Q: What does binary-encounter-Bethe (BEB) theory on G0W0 levels//ωB97X-D3(BJ) give for gaseous PMe2(OtBu) (name: (tert-butoxy)dimethylphosphine) (remark: not checked against measurements)?
A: The total electron impact ionisation cross-section at 10 eV is 0.328 Å², the total electron impact ionisation cross-section at 12 eV is 0.987 Å², the total electron impact ionisation cross-section at 15 eV is 3.11 Å², the total electron impact ionisation cross-section at 20 eV is 8.49 Å², the total electron impact ionisation cross-section at 30 eV is 16.2 Å² and the total electron impact ionisation cross-section at 50 eV is 22.4 Å².

Q: What does binary-encounter-Bethe (BEB) theory on G0W0 levels//ωB97X-D3(BJ) give for gaseous Ru(OH)2 (name: dihydroxoruthenium) (remark: not checked against measurements)?
A: The total electron impact ionisation cross-section at 10 eV is 0.127 Å², the total electron impact ionisation cross-section at 12 eV is 0.650 Å², the total electron impact ionisation cross-section at 15 eV is 2.00 Å², the total electron impact ionisation cross-section at 20 eV is 4.20 Å², the total electron impact ionisation cross-section at 30 eV is 7.10 Å² and the total electron impact ionisation cross-section at 50 eV is 9.60 Å².

Task: estimate the binary-encounter-Bethe (BEB) theory on Hartree-Fock orbitals with an ωB97M-V threshold result for gaseous MoCl5(AsH3) (name: (arsine)pentachloromolybdenum) (remark: not checked against measurements; its ionization threshold is unsure).
Answer: total electron impact ionisation cross-section at 10 eV 0.0646 Å²

Q: What does binary-encounter-Bethe (BEB) theory on G0W0 levels//ωB97X-D3(BJ) give for gaseous InMe3(NH3) (name: amminetrimethylindium) (remark: not checked against measurements)?
A: The total electron impact ionisation cross-section at 10 eV is 0.506 Å², the total electron impact ionisation cross-section at 12 eV is 1.34 Å², the total electron impact ionisation cross-section at 15 eV is 3.51 Å², the total electron impact ionisation cross-section at 20 eV is 7.49 Å², the total electron impact ionisation cross-section at 30 eV is 13.2 Å² and the total electron impact ionisation cross-section at 50 eV is 17.7 Å².

Task: estimate the binary-encounter-Bethe (BEB) theory on G0W0 levels//ωB97X-D3(BJ) result for gaseous SbH2(SMe) (name: dihydrido(methanethiolato)antimony) (remark: not checked against measurements).
Answer: total electron impact ionisation cross-section at 10 eV 0.259 Å², total electron impact ionisation cross-section at 12 eV 1.31 Å², total electron impact ionisation cross-section at 15 eV 3.32 Å², total electron impact ionisation cross-section at 20 eV 6.58 Å², total electron impact ionisation cross-section at 30 eV 10.6 Å² and total electron impact ionisation cross-section at 50 eV 13.0 Å²

Q: What does binary-encounter-Bethe (BEB) theory on G0W0 levels//ωB97X-D3(BJ) give for gaseous GaCl2(OH2) (name: aquadichlorogallium) (remark: not checked against measurements)?
A: The total electron impact ionisation cross-section at 10 eV is 0.144 Å², the total electron impact ionisation cross-section at 12 eV is 0.505 Å², the total electron impact ionisation cross-section at 15 eV is 2.28 Å², the total electron impact ionisation cross-section at 20 eV is 5.12 Å², the total electron impact ionisation cross-section at 30 eV is 8.84 Å² and the total electron impact ionisation cross-section at 50 eV is 11.8 Å².

Task: estimate the binary-encounter-Bethe (BEB) theory on G0W0 levels//ωB97X-D3(BJ) result for gaseous TeH(NHMe) (name: hydrido(methylamido)tellurium) (remark: not checked against measurements).
Answer: total electron impact ionisation cross-section at 10 eV 0.585 Å², total electron impact ionisation cross-section at 12 eV 1.53 Å², total electron impact ionisation cross-section at 15 eV 3.10 Å², total electron impact ionisation cross-section at 20 eV 5.74 Å², total electron impact ionisation cross-section at 30 eV 9.15 Å² and total electron impact ionisation cross-section at 50 eV 11.4 Å²

Task: estimate the binary-encounter-Bethe (BEB) theory on G0W0 levels//ωB97X-D3(BJ) result for gaseous tBuI (name: tert-butyl iodide) (remark: not checked against measurements).
Answer: total electron impact ionisation cross-section at 10 eV 0.308 Å², total electron impact ionisation cross-section at 12 eV 1.37 Å², total electron impact ionisation cross-section at 15 eV 3.47 Å², total electron impact ionisation cross-section at 20 eV 7.51 Å², total electron impact ionisation cross-section at 30 eV 13.0 Å² and total electron impact ionisation cross-section at 50 eV 16.8 Å²